Task: estimate the DFT-PBEsol result for cubic Ga4N3P in P-43m (on the lattice of Al4N3P).
Answer: theoretical band gap 0.00 eV

Task: estimate the PBE+D3(BJ) result for β-InSe in P6_3/mmc (+0.8% biaxial strain in the (0001) plane).
Answer: lowest optical phonon at the zone centre (negative if imaginary) 12.59 cm⁻¹

Q: What does MACE-MPA-0 (machine-learned potential) give for rhombohedral magnesium zinc oxide MgZnO2 in R3m?
A: The elastic constant C44 is 38.80 GPa.

Q: What does DFT-PBE give for orthorhombic Fe2Pt3CoNi2 intermetallic in Pmm2?
A: The net magnetic moment is 1.30 μB/atom.

Q: What does DFT-PBEsol give for monoclinic iron lithium selenide Fe3Li3Se4 in Cm (-1.5% biaxial strain in the (001) plane)?
A: The density of states within about 0.2 eV of the Fermi level is 0.802 states/eV per atom, the spin polarisation near the Fermi level is -13.22 %, the largest spin moment on one atom is 2.673 μB, the energy relative to the unstrained cell is 1.839 meV/atom and the mean in-plane stress, positive in tension is -1.240 GPa.

Task: estimate the DFT-PBE result for rhombohedral scandium gallium nitride ScGaN2 in R-3m.
Answer: formation energy -0.92 eV/atom

Task: estimate the DFT-r2SCAN result for an isolated sheet of zirconium sulfide ZrS2 (+2% uniaxial strain along a shortest lattice vector).
Answer: mean distance to the nearest neighbour 2.564 Å, height between the outermost atoms 2.845 Å, shortest distance from Zr to its first shell of neighbours 2.564 Å, longest distance from Zr to its first shell of neighbours 2.583 Å and transverse strain in the plane -0.393 %

Task: estimate the DFT-PBEsol result for CrSO6 in I4/mmm (at 7.5 GPa) (remark: doubtful).
Answer: density of states within about 0.4 eV of the Fermi level 0.489 states/eV per atom

Q: What does rev-vdW-DF2 give for monoclinic tungsten molybdenum oxide WMoO6 in P2_1/m (-1% uniaxial strain along [001])?
A: The mean electron effective mass is 0.52 m_e.

Q: What does DFT-PBEsol give for tetragonal hafnium zirconium oxide HfZr3O8 in P4/mmm (at 5 GPa)?
A: The volume is 10.6 Å³/atom.

Q: What does PET-OMat-S (machine-learned potential) give for an isolated sheet of molybdenum sulfide MoS2 (on the lattice of MoSe2) (remark: without LO-TO splitting)?
A: The highest zone-center phonon frequency is 437 cm-1.

Q: What does DFT-PBE give for orthorhombic titanium tungsten oxide TiWO5 in Pmc2_1 (-1% biaxial strain in the (001) plane)?
A: The longest distance from W to its first shell of neighbours is 1.945 Å and the strain normal to the (001) plane is 0.272 %.

Q: What does rSCAN give for tetragonal manganese platinum nitride Mn3PtN in P-4m2 (-3.6% biaxial strain in the (001) plane)?
A: The net magnetic moment is 0.00 μB/atom.

Task: estimate the DFT-PBEsol result for ZnTe in P63mc.
Answer: mean electron effective mass 0.09 m_e
Experimentally, ZnTe (F-43m) has an electron mass of 0.12 m_e (weighted average over directions).

Task: estimate the MACE-MPA-0 (machine-learned potential) result for tetragonal sodium aluminum hafnium oxide NaAlHf2O6 in P4/mmm.
Answer: formation energy -2.55 eV/atom

Task: estimate the DFT-PBEsol result for MgHgS2 in P-4m2 (on the lattice of CdHgS2).
Answer: mean electron effective mass 0.13 m_e

Task: estimate the WC result for rhombohedral CoAl intermetallic in R-3m.
Answer: formation energy -0.24 eV/atom
In experiments on CoAl (Pm-3m), the formation enthalpy is -26 kcal/mol (298 K).

Task: estimate the LDA+U result for tetragonal B2AsPO8 in I-4.
Answer: mean electron effective mass 1.61 m_e

Q: What does DFT-PBE give for monoclinic Ru2MoGe2Si4 in Cm?
A: The formation energy is -0.28 eV/atom.

Task: estimate the DFT-PBEsol result for elpasolite K2NaAlF6.
Answer: theoretical smallest direct gap 7.023 eV

Q: What does SCAN give for HfZrCrN3 in P3m1 (remark: not the ground state)?
A: The net magnetic moment is 0.36 μB/atom.

Task: estimate the DFT-PBE result for hexagonal titanium indium carbide Ti2InC in P6_3/mmc.
Answer: formation energy -0.72 eV/atom

Task: estimate the DFT-r2SCAN result for tetragonal cadmium indium gallium selenide CdInGaSe4 in I-4 (-3% biaxial strain in the (110) plane).
Answer: lattice constant c 11.07 Å, density 5.521 g/cm³, mean distance to the nearest neighbour 2.467 Å, shortest distance from Se to its first shell of neighbours 2.401 Å, longest distance from Se to its first shell of neighbours 2.663 Å and strain normal to the (110) plane 1.957 %

Q: What does SevenNet-l3i5 (machine-learned potential) give for rhombohedral Co2PBr in R3m?
A: The volume is 16.2 Å³/atom.

Task: estimate the DFT-PBE result for cubic KMnF3 (remark: not the ground state).
Answer: theoretical band gap 1.31 eV

Q: What does PBE0@PBE give for monoclinic SnSi2O6 in C2?
A: The theoretical smallest direct gap is 6.037 eV.

Task: estimate the GFN1-xTB (tight binding) result for trigonal indium gallium nitride In3GaN4 in P3m1 (+1.6% uniaxial strain along [0001], other dimensions held).
Answer: energy relative to the unstrained cell 1.918 meV/atom and uniaxial stress, positive in tension 2.356 GPa

Q: What does DFT-PBEsol give for an isolated sheet of Ge2SSe (+0.5% biaxial strain in its plane)?
A: The lowest optical phonon at the zone centre (negative if imaginary) is 74.68 cm⁻¹.

Q: What does DFT-HSE06 give for wurtzite AlSb?
A: The theoretical smallest direct gap is 1.759 eV.
In the lab, AlSb (zincblende, F-43m) shows a smallest direct gap of 2.22 eV.

Q: What does GW (G0W0 from PBE) give for cubic AlN in F-43m?
A: The theoretical band gap is 4.61 eV.
Experimentally, AlN (F-43m) has a band gap of 5.34 eV (zinc blende, indirect).

Task: estimate the DFT-HSE06 result for an isolated sheet of strontium tin oxide SrSn3O4 (remark: doubtful).
Answer: electron affinity 3.60 eV

Q: What does DFT-PBE give for trigonal Zr4Nb2C3N3 in P3m1?
A: The density of states within about 0.4 eV of the Fermi level is 0.301 states/eV per atom.